Simulation summary

Crystal  Symmetry  Functional  Formation energy [eV per atom]
Pt2Ni2Cu3Ru  I4mm  PBEsol  0.1